Compound; Space group; System; Functional; Remark; Result
(2×2)-O/Ru(0001) (0.25 ML, hcp hollow); -; N atom (bonded to C and Mo) of intact adsorbed Mo(NtBu)2(NMe2)2, adsorbed at a surface density of 0.57 × 10¹⁴ per cm²; r²SCAN ΔSCF on r²SCAN+rVV10 geometries; its lab check passed, but had no case like this; N 1s BE (vs. E_F, one-point calibration to experiment) 397.13 eV
anatase TiO2; I41/amd; (N(O) + Y(Ti)) complex, charge +1, spin 1/2, about Cs symmetry, nucleus: Ti with 5 O at 1.79 to 2.03 Å and 1 N at 2.13 Å, 2.13 Å from the atom with the most spin; hybrid DFT (HSE06); -; "local p-channel spin population (PAW-sphere projection) -0.002 electrons; d-orbital spin population in the atom's PAW sphere -0.008 electrons"
rock salt-type ZnO:Li,Al (8.33% Li, 8.33% Al, relative to all cations); -; fully relaxed Zn40Li4Al4O48 supercell, one special quasi-random structure; r²SCAN+rVV10; -; "Bader charge of Zn (average) 1.33 e; Bader charge of Al (average) 2.58 e; Bader charge of Li (average) 0.90 e; Bader charge of O (average) -1.40 e"
bare Ni(111); -; "Cl atom (in ClMoO2; bonded to Mo) of reacted MoO2Cl2 (split into ClMoO2 (on Ni) and Cl (on Ni)), coverage 1.20 per nm²"; r²SCAN ΔSCF on r²SCAN+rVV10 geometries; "not checked against measurements; other products may be lower"; "ΔBE(Cl 2p3/2) vs. Cl bonded to Mo in MoO2Cl2(g) (adsorbate-free surface work function Φ added) -3.13 eV; Cl 2p3/2 BE shift, initial-state part (adsorbate-free surface WF added, reference: Cl bonded to Mo in gas-phase MoO2Cl2) -0.69 eV; Cl 2p3/2 BE shift due to final-state effects, referenced to Cl bound to Mo in MoO2Cl2 vapor (WF of the adsorbate-free surface added to the BE) -2.44 eV"
Al(N(CH3)2)3 adsorbed on Al-terminated θ-CuAl2(001) precovered with 2.2 Me-amd per nm²; -; 1.83 nm² cell, Me-amd: N,N'-dimethylacetamidinate; rev-vdW-DF2; "the layer rearranges into a higher form than its reference, and a lower one may exist; the layer has a lower arrangement that the search missed"; "minimum Al-Al bond length between adsorbate and surface 2.69 Å; nearest-neighbour N_ads–Al_surf distance 2.01 Å; longest intra-adsorbate Al-N bond length 1.97 Å; longest intra-adsorbate C-N bond length 1.48 Å"
bilayer of a-HfO2 on top of a-SiO2; -; "O atom (bonded to 3 Hf at 1.99 to 2.14 Å; 2.2 Å from the defect's centre; 5.0 Å into the amorphous HfO2 from the other interface) at interstitial H (charge -1; 5.2 Å into the amorphous HfO2 from the interface) in a stack"; PBEsol ΔSCF on HSE06 geometries; "atoms' shifts narrowly missed their lab check; one small model of the interface; includes a wider rearrangement of the stack"; "O 1s core-level shift relative to the same atom in the defect-free structure -0.14 eV; O 1s initial-state shift referenced to the same atom without the defect -0.17 eV; final-state relaxation contribution to the O 1s BE shift vs. the same atom with no defect 0.03 eV"
CH3C(CH3)NH adsorbed on Hf/N-terminated HfN(100); -; -; RPBE//rev-vdW-DF2; the same calculation in rev-vdW-DF2 missed its lab check on binding energies; "harmonic ΔG_ads at 200 °C, 10 Pa 0.46 eV; harmonic ΔG_ads at 300 °C, 10 Pa 0.74 eV; harmonic ΔG_ads at 400 °C, 10 Pa 1.02 eV"
ZnSe; -; Sn(Zn), total spin moment of 0 μB in the +2 charge state and 1 μB in the +1 charge state; hybrid DFT (HSE06); such energies were too low in their lab check; "E_em^vert (e⁻ capture, initial q = +2) 0.67 eV; vertical defect-to-conduction-band transition energy, initial charge +1 1.71 eV; photon energy of vertical emission on hole capture at charge +1, if radiative 0.71 eV; vertical optical ionization energy, hole to the valence band, initial charge state +2 1.75 eV"
zinc-blende GaAs; F-43m; N on As's site next to interstitial H, net spin 0 μB at charge +1 and 1 μB at charge 0; DD-r²SCAN; such values missed their lab check; photoluminescence linewidth at 0 K for recombination of a valence-band hole with the defect in charge state 0 0.19 eV
an extra Ge atom in amorphous Ru46W28N26; -; relaxed from the largest voids, mean over sites; PBEsol on r²SCAN geometries; "not checked against measurements; a learned potential made the glass; an estimate, as the glass settled further at some sites"; heat of solution relative to bulk Ge -0.22 eV
bare W(110); -; "N atom (bonded to 2 C and Ta; one of 2 alike) of intact adsorbed Ta(NMe2)5, coverage 0.88 per nm²"; r²SCAN ΔSCF on r²SCAN+rVV10 geometries; "not checked against measurements; partly dissociated, with a bond stretched by over 18%; at best metastable, as a reacted form is lower; the hole is probably overscreened in this small cell; a charge-transfer final state, so the main line may lie higher"; "core-level N 1s binding-energy shift (relative to N bonded to 2 C and Ta in gaseous Ta(NMe2)5, a mean over 5 such atoms, after adding the adsorbate-free surface's work function) 0.05 eV; final-state (screening) part of the N 1s shift (relative to N bonded to 2 C and Ta in gaseous Ta(NMe2)5, a mean over 5 such atoms, after adding the adsorbate-free surface's work function) -1.77 eV"
bare Cu2O (111) substrate; -; O atom (bonded to H and C) of intact adsorbed HCOOH, adsorbed at a surface density of 0.81 × 10¹⁴ per cm²; r²SCAN+rVV10; "another termination may be more stable; the surface is metastable, as it has a lower form; partly dissociated, with a bond stretched by over 18%; includes a rearrangement of the slab"; "r(O-H) 1.16 Å; r(O-C) 1.27 Å; z coordinate relative to the highest non-hydrogen atom of the slab without adsorbate 2.1 Å"
hydrogen interstitial close to the amorphous La2O3/amorphous SiO2 interface; -; inside the amorphous La2O3 film, 1.6 Å off interface 1, +1 state bonded to 1 lanthanum and 1 oxygen, -1 state bonded to 3 lanthanum; hybrid DFT (HSE06); "one site in one model; its depth differs with its charge"; "total spin magnetisation in charge state -1 0.00 μB; shortest bond length of the H atom, to La, charge state -1 2.338 Å; partial charge of the hydrogen atom from intrinsic atomic orbitals, charge state -1 -0.27 e"
amorphous In-Zn oxide (In:Zn = 2:1); -; "Zn atom (bonded to 4 O; 3.59 Å from the defect) at interstitial H (charge -1; as H on metal; nearest metals Zn at 1.6 Å, Zn at 1.7 Å, In at 2.9 Å, In at 3.3 Å and Zn at 3.6 Å)"; DFT (r2SCAN); "such values missed their lab check; a learned potential made the glass; usually not the lowest form at this charge; includes a lasting rearrangement of the glass"; "electric quadrupole interaction constant C_Q(⁶⁷Zn) 21.5 MHz; EFG asymmetry parameter η 0.68"
amorphous oxide with a metal composition of In:Ga:Zn = 5:1:3; -; "O atom (bonded to 2 In and 2 Zn; 2.99 Å from the defect) at an O vacancy holding one H (charge -1; as H on metal; the missing O was bonded to 4 In; nearest metals In at 1.8 Å, In at 1.9 Å, In at 2.1 Å, In at 2.8 Å and Ga at 3.7 Å)"; DFT (r2SCAN); "not checked against measurements; a learned potential made the glass; it may ionize in a larger cell; metals trap two of the electrons, and in HSE06 such forms are almost never as stable as charge +1; without the cell's charged background, about 0.2 eV higher per unit of positive charge; with the core hole its sign may differ"; "initial-state oxygen 1s core-electron binding energy minus its mean value in the film without defects 0.33 eV; initial-state ΔBE(O 1s) vs. the same atom without the defect 0.08 eV"
amorphous In-Ga oxide (In:Ga = 1:5); -; "Ga atom (with a share of the trapped electrons; neighbours O at 1.89, 1.94 and 1.95 Å; nearest metal In at 2.62 Å; 2.57 Å from the defect) at interstitial H (charge -1; as a hydroxyl; nearest metals In at 2.5 Å, Ga at 2.6 Å, Ga at 2.6 Å, In at 3.0 Å and Ga at 3.2 Å)"; LAK ΔSCF on r²SCAN geometries; "not checked against measurements; a learned potential made the glass; metals trap two of the electrons, and in HSE06 such forms are almost never as stable as charge +1; without the cell's charged background, about 0.2 eV higher per unit of positive charge"; Ga 2p core-level shift (CLS) from the mean Ga binding energy in the pristine film -0.43 eV